| Compound | Symmetry | Case | Method | Remark | Result |
|---|---|---|---|---|---|
| a-In-Zn-O (cation ratio In:Zn = 2:1) | - | In atom (bonded to 6 O at 2.10 to 2.30 Å), quenched sample no. 2, free of defects | DFT (r2SCAN) | such values missed their lab check, which had only other elements; a learned potential made the glass | C_Q (e²qQ/h) of ¹¹⁵In -171 MHz; EFG asymmetry parameter η 0.69 |
| clean Si(001)-(2×1) with one P atom in the nearest equivalent top-layer site not bonded to the reaction site | - | reaction PH3(g) → PH2* + H* (dissociative adsorption) at the two atoms of one dimer (bare Si and bare Si), cell cross-section 2.36 nm² parallel to the surface | transition-state theory on HSE06-D3(BJ)//r²SCAN+rVV10 | r2SCAN+rVV10 missed its lab check on barriers; the adsorbed state is at another site | common logarithm of the rate constant in s⁻¹ for the adsorbed reactant to cross the barrier at 400 °C 6.9; common logarithm of the rate constant in s⁻¹ for the adsorbed reactant to cross the barrier at 600 °C 8.2; common logarithm of the rate constant in s⁻¹ for the adsorbed reactant to cross the barrier at 800 °C 9.0; common logarithm of the rate constant in s⁻¹ for the adsorbed reactant to cross the barrier at 1000 °C 9.5 |
| m-zirconium(IV) oxide | - | Ge_Zr | hybrid DFT (HSE06) | the carriers may be the host's own; a charge may not be stable | maximum stable charge state, q_max 2 e |
| gas-phase dissociative electron attachment e⁻ + Hhfac → hfac⁻ + H | - | parent molecule: hexafluoroacetylacetone (enol), hfac: the neutral radical of the hexafluoroacetylacetonato ligand | r²SCAN-D4//ωB97X-D3(BJ) | not checked against measurements | thermodynamic threshold energy at 0 K 0.09 eV |
| InGaZnO4 in a low-density amorphous state at 4.75 g/cm³ | - | In atom (bonded to 5 O; to 4 O without the defect; 2.72 Å from the defect) at interstitial H (charge -1; as a hydroxyl; nearest metals Zn at 2.4 Å, In at 2.7 Å, Ga at 3.0 Å, Zn at 3.4 Å and Zn at 4.0 Å) | HSE06 on r²SCAN geometries | such values missed their lab check, which had only other elements; a learned potential made the glass; metals trap two of the electrons, and in HSE06 such forms are almost never as stable as charge +1; includes a lasting rearrangement of the glass | C_Q (e²qQ/h) of ¹¹⁵In -170 MHz |
| reaction CH3C(CH2)CH3* + O* → CH3C(CH2)CH2* + OH* on the Mo(111) surface | - | - | harmonic transition-state theory on RPBE//rev-vdW-DF2 | - | lg(kf/s⁻¹) at 200 °C, site-normalised, unit coverages 7.1; lg(kf/s⁻¹) at 300 °C, site-normalised, unit coverages 8.1; lg(kf/s⁻¹) at 400 °C, site-normalised, unit coverages 8.7; 300 °C reverse rate constant per site at unit coverages, log10(k/s⁻¹) 7.6 |
| RuAl(110) (clean surface) | - | surface Ru atom (bonded to 6 Al and 4 Ru, and to S of the adsorbate; 0.2 Å above the adsorbate-free surface's top heavy atom) beside intact adsorbed thiophene, adsorption density 1.00 nm⁻² | RPBE ΔSCF on r²SCAN+rVV10 geometries | its lab check passed, but had no case like this; its calibration, in a metal, may not carry over; at best metastable, as a reacted form is lower | Ru 3d5/2 XPS peak position on a Fermi-referenced binding-energy scale calibrated with one measured line 278.92 eV |
| vacant O site near the amorphous HfO2/monolayer WS2 interface | - | 2.1 Å into the amorphous HfO2 from interface 1, total charge +1, reaction: H in the O vacancy → the vacancy + H on a nearby anion | HISS | one path at one site in one model; the products have a lower arrangement; not checked against measurements | back-reaction barrier, Eb,rev 0.38 eV; reaction energy 2.37 eV |
| bare α-Al2O3(0001) | - | etch step *Al + *OH + HCl(g) → *Al-Cl + H2O(g) (HCl turning OH into H2O; once the site has reacted with 1 HCl), 1.37 nm² cell | ωB97M-V//r²SCAN+rVV10 | not checked against measurements; a barrierless path may exist; the barrier may be largely the molecule's release from another site | activation energy from the adsorbed state 0.64 eV; apparent activation barrier relative to the separated reactants -0.18 eV; reverse activation barrier relative to the adsorbed products 0.66 eV; highest overall barrier between any state and a later state, with the desorption step counted 1.54 eV |
| model 2 of the a-SiO2/a-InGaZnO4 interface with a nearby O vacancy and added N | - | 1.3 Å from interface 2 on the amorphous InGaZnO4 side | TASK | one site in one model; shallow levels aren't counted; includes a wider rearrangement of the stack | stable charge state at the a-InGaZnO4 VBM 3 e; q at EF = E_CBM of amorphous InGaZnO4 -1 e |
| pair of neutral Li and K atoms in vacuum | - | lowest-energy electronic state found | scalar-relativistic r²SCAN | - | ε_HOMO(R = 2 Å) -3.22 eV; ε_HOMO(R = 2.2 Å) -3.14 eV; ε_HOMO(R = 2.4 Å) -3.07 eV; ε_HOMO(R = 2.6 Å) -3.00 eV; ε_HOMO(R = 2.8 Å) -2.93 eV |
| Cu (copper) | Fm-3m | ruthenium on a copper site at a coherent twin boundary (CTB) on (111) | DFT (r2SCAN) | this method missed its lab check | change in fault energy per 1% of sites, estimated for a dilute random solid solution 1.3 mJ/m² |
| gas-phase reaction CrCp(CO)2(NO) → CrCp(CO)2 + NO | - | - | PBE0-D3(BJ) | - | d(Cr-N) to the leaving ligand in the reactant 1.661 Å; overall Wiberg-Mayer bond order between the leaving ligand and the rest of the complex 1.45; inverse compliance constant of the breaking bond 576 N/m; total Bader charge of the departing ligand in the reactant complex -0.43 e; electronic dissociation energy to unrelaxed fragments 308 kJ/mol |
| dissociative electron attachment to gas-phase CH2F yielding F⁻ and CH2 | - | - | r²SCAN-D4//ωB97X-D3(BJ) | not checked against measurements | thermodynamic threshold energy at 0 K 1.80 eV |
| WO3(001) (monoclinic, clean surface) | - | ordered monolayer of the sulfonic acid C4H10O3S (R-SO3H → RSO3* + H*, R = butyl, H* on a surface anion), 1-molecule cell, 1.84 molecules/nm² | BEEF-vdW on rev-vdW-DF2 geometries | not checked against measurements; protons moved, so the layer isn't quite the equation's product | ΔE_rxn per molecule (vs uncoated surface + gas, negative if favourable) -1.10 eV |
| P-decorated (11-23)[1-100] symmetric tilt grain boundary in hcp Ru | - | sitting substitutionally on Ru positions, solute excess counted as 1.21 solute atoms per nm² | r²SCAN + Landauer transport | this method missed its lab check on pure metals' clean boundaries; may not be converged | solute-induced increase in specific grain boundary resistance 0.029 fΩ m²; RA 0.678 fΩ m²; average electron reflection coefficient 54.2 %; G/A (Landauer) 0.7989 ×10¹⁵ S/m² |
| splitting of the Si–N linkage of Si(OSiH3)(NH2)2-NHSiH3 (a molecular model of silicon oxynitride) by the F⁻ anion in aqueous media | - | explicit solvation by 3 further H2O, 1 mol dm⁻³ etchant, by an associative mechanism | ωB97M-V/C-PCM//B3LYP-D4 | this method missed its lab check; ωB97M-V's Si-N barriers are far below those from measured etch rates | activation free energy at 25 °C (largest rise from the reactants or any earlier minimum) 78.7 kJ/mol; log₁₀(k_TST/s⁻¹) per bond (25 °C, [etchant] = 1 M) -1.0 |
| gas-phase reaction Si(CH3)2(N(CH3)2)2 + Si(CH3)(OSiH3)3 → Si(CH3)3(N(CH3)2) + Si(OSiH3)3(N(CH3)2) | - | second reactant: a molecular model of a methyl; surface modeled: a low-k organosilicate | PBE0-D3(BJ)//ωB97X-D3(BJ) | not checked against measurements | ΔrH(298 K) 4.5 kJ/mol |
| wurtzite ZnO doped with 25% Be on the cation sites | - | (0001) film, 0% biaxial strain, one Zn36Be12O48 SQS | r²SCAN+rVV10 | - | average Bader charge per Zn atom 1.29 e; average Bader charge per Be atom 1.76 e; average Bader charge per O atom -1.40 e |
| e + NbH4 → H + NbH3+ + 2e (dissociative ionization, gas phase) | - | - | r²SCAN-D4//ωB97X-D3(BJ) | not checked against measurements | thermodynamic threshold energy at 0 K 10.81 eV |
| SiI2 on Si-terminated tetragonal WSi2(112) | - | - | detailed balance with unit sticking on rev-vdW-DF2 | this method missed its lab check on binding energies; a pose with a barely broken bond is lower; some starts fell apart, so it may be short-lived | log10 of the desorption rate constant in s⁻¹ at 200 °C -7.8; log10 of the desorption rate constant in s⁻¹ at 300 °C -3.4; log10 of the desorption rate constant in s⁻¹ at 400 °C -0.4 |
| TiOsP | P-62m | r2SCAN structure | LAK | - | Fermi velocity averaged over the Fermi surface 2.53 ×10⁵ m/s |
| a-Ga-Zn-O (cation ratio Ga:Zn = 5:1) | - | Ga atom (neighbours O at 1.87, 1.88, 1.89 and 1.89 Å; nearest metal Ga at 2.92 Å; 1.98 Å from the defect) at an O vacancy (charge +1; the missing O was bonded to 2 Ga and 1 Zn; nearest metals Ga at 1.9 Å, Ga at 2.0 Å, Zn at 2.5 Å, Ga at 3.0 Å and Ga at 3.2 Å) | HSE06 on r²SCAN geometries | a learned potential made the glass; this form is never the stable one in HSE06 | Ns↑ − Ns↓ in the atom's PAW sphere 0.020 electrons; p-electron spin moment of the atom within its PAW sphere 0.026 electrons; atomic d spin population ρd within the PAW radius 0.011 electrons |
| amorphous In-Ga-Zn oxide (In:Ga:Zn = 4:2:3) | - | Zn atom (bonded to 4 O; 3.22 Å from the defect) at an O vacancy holding two H (charge 0; as two H on metals; the missing O was bonded to 2 In and 2 Ga; nearest metals Ga at 1.7 Å, Ga at 2.2 Å, In at 2.4 Å, In at 2.4 Å and Zn at 3.6 Å) | DFT (r2SCAN) | not checked against measurements; a learned potential made the glass; with the core hole its sign may differ | initial-state Zn 1s core-level binding energy shift relative to the Zn average in the defect-free film -0.23 eV; defect-induced initial-state shift in the Zn 1s binding energy of the same atom 0.14 eV |
| metathesis reaction RhCl(CO)2 + SiH(CH3)3 → RhH(CO)2 + SiCl(CH3)3 in the gas phase | - | - | ωB97X-D3(BJ) | - | TS entropy at 298 K and 1 bar relative to separated reactants (singlet pathway, step 1 of 2) -183.6 J/(mol K); ZPE(TS) − ΣZPE(separated reactants) for step 1 of 2 on the singlet path 3.6 kJ/mol |
| gaseous HfF(NH3) | - | name: amminefluorohafnium | CCSD(T)//ωB97X-D3(BJ) | not checked against measurements; a ground state's spin is unsure; more diffuse functions might bind the anion more | electron affinity (adiabatic) 0.19 eV; vertical electron detachment energy of the anion 0.18 eV |
| zinc-blende boron monophosphide | F-43m | Sb_P, neutral defects at 1e20 cm⁻³ | HSE06 (partly with r²SCAN force constants) + T-matrix and Boltzmann transport | the same calculation in r2SCAN missed its lab check | average mass-only phonon-defect scattering rate at 1.5 THz 0.34 ns⁻¹; average mass-only phonon-defect scattering rate at 2 THz 1.3 ns⁻¹; average mass-only phonon-defect scattering rate at 3 THz 11 ns⁻¹; average mass-only phonon-defect scattering rate at 4 THz 100 ns⁻¹; average mass-only phonon-defect scattering rate at 6 THz 170 ns⁻¹; average mass-only phonon-defect scattering rate at 8 THz 80 ns⁻¹ |
| amorphous 3:1:2 indium-gallium-zinc oxide | - | O atom (bonded to 1 In, 1 Ga and 2 Zn at 1.87 to 2.38 Å), quenched sample no. 7, free of defects | LAK on r²SCAN geometries | such values missed their lab check; a learned potential made the glass | NQCC C_Q for ¹⁷O 2.01 MHz |
| amorphous In-Ga-Zn oxide (In:Ga:Zn = 2:3:1) | - | In atom (neighbours O at 2.04, 2.12, 2.16 and 2.49 Å; nearest metal Ga at 3.09 Å; 1.72 Å from the defect) with the most spin in its sphere at an O vacancy (charge +1; the missing O was bonded to 2 In and 1 Ga; nearest metals In at 1.7 Å, Ga at 1.8 Å, In at 2.5 Å, Ga at 2.9 Å and Zn at 3.0 Å) | DFT (r2SCAN) | not checked against measurements; a learned potential made the glass; this method's Ga and In couplings were 30 to 70% too small in two measured radicals; the isotropic part lacks core polarization; this form is never the stable one in HSE06 | a_iso(¹¹⁵In) 2129 MHz; weakest principal hyperfine coupling to the indium-115 nucleus 2066 MHz; middle eigenvalue of the In-115 hyperfine matrix (ordered by magnitude) 2066 MHz; largest-magnitude principal value of the ¹¹⁵In hyperfine tensor 2253 MHz |
| tetragonal BaTiO3 | P4mm | Ge on Ti's site, with the pure elements as reservoirs | hybrid DFT (HSE06) | the perfect host is probably unstable at 0 K; a hybrid suits this metal reservoir poorly; not checked against measurements | defect formation energy with EF halfway between the VBM and CBM 5.32 eV; stable charge state q at midgap EF 0.00 e; E_form at the VBM (q = 0) 5.32 eV |
| ReAl6 | Cmcm | - | hybrid DFT (HSE06) | not checked against measurements | resistivity–mean free path product for transport along a, constant-λ approximation 56.2 ×10⁻¹⁶ Ω m²; product of bulk resistivity and electron mean free path for current along b, with constant mean free path 27.5 ×10⁻¹⁶ Ω m²; c-axis ρ₀λ figure of merit in the constant-mean-free-path approximation 21.6 ×10⁻¹⁶ Ω m²; product of bulk resistivity and electron mean free path, averaged over current directions, with constant mean free path 29.9 ×10⁻¹⁶ Ω m² |
| Pt (platinum) | Fm-3m | substrate-free layer, 4.07 nm thick, parallel to the (111) plane, 18 ML thick | RPBE on rescaled PBEsol geometries | - | Fermi-level DOS per atom 2.27 states/(eV atom) |